Task: estimate the r²SCAN result for Eu2NH [R-3m].
Answer: average volume of europium atoms by Bader partitioning 20.4 Å3, average volume of nitrogen atoms by Bader partitioning 16.4 Å3 and average volume of hydrogen atoms by Bader partitioning 11.8 Å3

Task: estimate the r2SCAN+rVV10 result for K2CeBr4F2 [C2/m].
Answer: average volume of potassium atoms by Bader partitioning 22.2 Å3, average volume of cerium atoms by Bader partitioning 17.7 Å3, average volume of bromine atoms by Bader partitioning 38.7 Å3 and average volume of fluorine atoms by Bader partitioning 17.9 Å3

Task: estimate the r2SCAN+rVV10 result for CsK2ScI6 [R3].
Answer: average volume of cesium atoms by Bader partitioning 40.8 Å3, average volume of potassium atoms by Bader partitioning 23.3 Å3, average volume of scandium atoms by Bader partitioning 11.6 Å3 and average volume of iodine atoms by Bader partitioning 57.0 Å3

Q: What does r2SCAN+U give for NiO [Fm-3m]?
A: The average volume of nickel atoms by Bader partitioning is 8.3 Å3 and the average volume of oxygen atoms by Bader partitioning is 10.0 Å3.

Q: What does r2SCAN+rVV10 give for BiInSeS2 [P21/m]?
A: The average volume of bismuth atoms by Bader partitioning is 22.9 Å3, the average volume of indium atoms by Bader partitioning is 16.0 Å3, the average volume of selenium atoms by Bader partitioning is 30.0 Å3 and the average volume of sulfur atoms by Bader partitioning is 30.7 Å3.

Q: What does r²SCAN give for Y4ScAg5 [P4/mmm]?
A: The average volume of yttrium atoms by Bader partitioning is 17.1 Å3, the average volume of scandium atoms by Bader partitioning is 12.6 Å3 and the average volume of silver atoms by Bader partitioning is 29.8 Å3.

Q: What does r2SCAN+rVV10 give for CrSnSe3 [R-3]?
A: The average volume of chromium atoms by Bader partitioning is 11.3 Å3, the average volume of tin atoms by Bader partitioning is 21.6 Å3 and the average volume of selenium atoms by Bader partitioning is 28.8 Å3.

Q: What does r²SCAN give for NiZnGa [Amm2]?
A: The average volume of nickel atoms by Bader partitioning is 13.0 Å3, the average volume of zinc atoms by Bader partitioning is 14.7 Å3 and the average volume of gallium atoms by Bader partitioning is 16.6 Å3.

Q: What does r²SCAN give for Heusler Co2TiGa?
A: The average volume of cobalt atoms by Bader partitioning is 13.5 Å3, the average volume of titanium atoms by Bader partitioning is 9.2 Å3 and the average volume of gallium atoms by Bader partitioning is 13.0 Å3.

Q: What does r²SCAN give for V6GaSn [Amm2]?
A: The average volume of vanadium atoms by Bader partitioning is 12.9 Å3, the average volume of gallium atoms by Bader partitioning is 18.1 Å3 and the average volume of tin atoms by Bader partitioning is 22.3 Å3.

Q: What does r²SCAN give for MgAg3Ga2 [Cmmm]?
A: The average volume of magnesium atoms by Bader partitioning is 6.1 Å3, the average volume of silver atoms by Bader partitioning is 20.3 Å3 and the average volume of gallium atoms by Bader partitioning is 18.1 Å3.

Task: estimate the r²SCAN result for Y2MgCo5B2 [P4/mbm].
Answer: average volume of yttrium atoms by Bader partitioning 13.4 Å3, average volume of magnesium atoms by Bader partitioning 5.8 Å3, average volume of cobalt atoms by Bader partitioning 15.7 Å3 and average volume of boron atoms by Bader partitioning 9.0 Å3

Q: What does r²SCAN give for SrCaGe [Pnma]?
A: The average volume of strontium atoms by Bader partitioning is 23.1 Å3, the average volume of calcium atoms by Bader partitioning is 16.4 Å3 and the average volume of germanium atoms by Bader partitioning is 52.1 Å3.

Task: estimate the r2SCAN+rVV10 result for KLi3U2Se6 [C2/m].
Answer: average volume of potassium atoms by Bader partitioning 20.1 Å3, average volume of lithium atoms by Bader partitioning 4.3 Å3, average volume of uranium atoms by Bader partitioning 21.0 Å3 and average volume of selenium atoms by Bader partitioning 38.4 Å3

Task: estimate the r²SCAN result for WMn2 [P63/mmc].
Answer: average volume of tungsten atoms by Bader partitioning 16.9 Å3 and average volume of manganese atoms by Bader partitioning 11.3 Å3

Q: What does r²SCAN give for Y3IrAu2In3 [P-62m]?
A: The average volume of yttrium atoms by Bader partitioning is 15.8 Å3, the average volume of iridium atoms by Bader partitioning is 25.9 Å3, the average volume of gold atoms by Bader partitioning is 30.4 Å3 and the average volume of indium atoms by Bader partitioning is 22.2 Å3.

Q: What does r2SCAN+rVV10 give for C14H21N3OS [P-1]?
A: The average volume of carbon atoms by Bader partitioning is 9.3 Å3, the average volume of hydrogen atoms by Bader partitioning is 6.2 Å3, the average volume of oxygen atoms by Bader partitioning is 17.5 Å3, the average volume of nitrogen atoms by Bader partitioning is 13.6 Å3 and the average volume of sulfur atoms by Bader partitioning is 31.7 Å3.

Q: What does r²SCAN give for PdZn5 [Pmmn]?
A: The average volume of palladium atoms by Bader partitioning is 17.6 Å3 and the average volume of zinc atoms by Bader partitioning is 13.2 Å3.

Task: estimate the r2SCAN+U result for BaYCoMnO5 [P4mm].
Answer: average volume of barium atoms by Bader partitioning 21.8 Å3, average volume of yttrium atoms by Bader partitioning 12.0 Å3, average volume of cobalt atoms by Bader partitioning 9.4 Å3, average volume of manganese atoms by Bader partitioning 9.2 Å3 and average volume of oxygen atoms by Bader partitioning 12.6 Å3

Q: What does r²SCAN give for Sr2SiS8O28 [P21/c]?
A: The average volume of strontium atoms by Bader partitioning is 16.7 Å3, the average volume of silicon atoms by Bader partitioning is 2.5 Å3, the average volume of sulfur atoms by Bader partitioning is 3.7 Å3 and the average volume of oxygen atoms by Bader partitioning is 16.0 Å3.

Q: What does r2SCAN+rVV10 give for C4H6CdClN2O4P [P-1]?
A: The average volume of chlorine atoms by Bader partitioning is 28.3 Å3.

Task: estimate the r²SCAN result for Mg2Pt5Si [Pbam].
Answer: average volume of magnesium atoms by Bader partitioning 4.8 Å3, average volume of platinum atoms by Bader partitioning 19.7 Å3 and average volume of silicon atoms by Bader partitioning 9.7 Å3

Task: estimate the r²SCAN result for Mg8Ir2Bi [Cm].
Answer: average volume of magnesium atoms by Bader partitioning 7.3 Å3, average volume of iridium atoms by Bader partitioning 54.6 Å3 and average volume of bismuth atoms by Bader partitioning 50.3 Å3

Task: estimate the r2SCAN+rVV10 result for C12H8AgF6N6P [P-1].
Answer: average volume of silver atoms by Bader partitioning 21.1 Å3, average volume of carbon atoms by Bader partitioning 9.7 Å3, average volume of phosphorus atoms by Bader partitioning 2.1 Å3, average volume of nitrogen atoms by Bader partitioning 12.9 Å3, average volume of hydrogen atoms by Bader partitioning 6.1 Å3 and average volume of fluorine atoms by Bader partitioning 14.1 Å3